Computed values

Rh3PdAl3 in R-3, #148 by r2SCAN => mass density 8.70 g/cm3, cohesive energy 5.42 eV atom⁻¹, total DOS at the Fermi energy 0.216 per eV per atom
SrCaSi in Pnma, #62 by r2SCAN => r2SCAN high-frequency relative permittivity 12.17
La2Cu2O5 in P4/mmm by r2SCAN => magnetization M 0.00 μ_B/atom
LaAu3 in P63/mmc, #194 by PBE => formation energy per atom -0.69 eV atom⁻¹
Na4Ag3Cl7 in R-3m, #166 by r2SCAN+rVV10 => formation energy per atom -1.51 eV atom⁻¹
Cu2SnS4 in R-3m, #166 by PBE => formation energy per atom -0.29 eV atom⁻¹
cubic Ag2O in Pn-3m, #224 by HSE06 => theoretical energy band gap 1.17 eV [experimental value: band gap = 1.35 eV (approximate)]
MgBH5 in P61, #169 by a learned potential, harmonic, on a structure that the potential relaxed and DFT didn't => lowest Γ-point optical phonon frequency from a machine-learned potential (negative if imaginary) 45 cm-1, highest Γ-point phonon frequency without LO-TO splitting (machine-learning potential) 2460 cm-1, MLIP-predicted frequency of the softest cell-doubling mode (negative for an unstable mode) 14 cm-1, frequency of the most unstable phonon mode with a machine-learned interatomic potential (negative, or 0 if all modes are stable) 0 cm-1, maximum phonon frequency (machine-learning potential) 2463 cm-1, average vibrational frequency calculated with a machine-learned force field 1025 cm-1
KCoFeO4 in Cc, #9 by r2SCAN => magnetization M 0.00 μ_B/atom
Cu2Be7Te8 in Pm, #6 by HSE06 => theoretical energy band gap 1.81 eV
alpha-Eu2GeS4 by r2SCAN => largest site-resolved magnetic moment 6.85 Bohr magnetons, net magnetization 0.90 T, energy by which FM order is favored over the best competing order 2 meV per magnetic atom
MnMoO4 in I41/a, #88 by PBE+U => mass density 4.93 g/cm3 [experimental value: MnMoO4 (monoclinic, C2/m): density = 4.05 g/cm³ (298 K)]
PdTiF6 in R-3, #148 by HSE06 => theoretical minimum direct band gap 4.11 eV
Tl4Cu3F12 in R-3 by r2SCAN => mass density 7.00 g/cm3, energy relative to the most stable decomposition products 41 meV per atom, cohesive energy 3.50 eV atom⁻¹
1144-type KCaFe4As4 by r2SCAN+rVV10 => largest site-resolved magnetic moment 2.82 Bohr magnetons, net magnetization 0.00 T, modulus of the electron spin polarization P(E_F) 0.0 %, energy by which FM order is favored over the best competing order -146 meV per magnetic atom
LaLuAl2O6 in Pmc21, #26 by r2SCAN => magnetization M 0.00 μ_B/atom
Re5OsC2 in P-6m2, #187 by r2SCAN => mean atomic volume 12.2 Å3/atom
Nb2S in P4/nmm, #129 by r2SCAN+rVV10 => mass density 7.03 g/cm3, cohesive energy 6.33 eV atom⁻¹, total DOS at the Fermi energy 0.677 per eV per atom
TlBiO2 in I-4m2 by PBEsol => mean atomic volume 20.5 Å3/atom
SrMn3O6 in P-31m, #162 by r2SCAN => mass density 4.55 g/cm3, energy relative to the most stable decomposition products 111 meV per atom, cohesive energy 5.11 eV atom⁻¹
Cd2AlPN4 in I-4 by r2SCANh => theoretical minimum direct band gap 3.51 eV, mass density 5.93 g/cm3, energy relative to the most stable decomposition products -34 meV per atom
Ge5Sb2Te5 in P3m1, #156 by optB86b-vdW => mass density 6.13 g/cm3
ThCr2Si2-type BaCo2As2 in I4/mmm by r2SCAN => mass density 6.81 g/cm3, energy relative to the most stable decomposition products -16 meV per atom, cohesive energy 4.08 eV atom⁻¹, total DOS at the Fermi energy 0.59 per eV per atom
Mo3As2O12 in P31m by PBE => mass density 3.73 g/cm3, energy relative to the most stable decomposition products 25 meV per atom, cohesive energy 5.37 eV atom⁻¹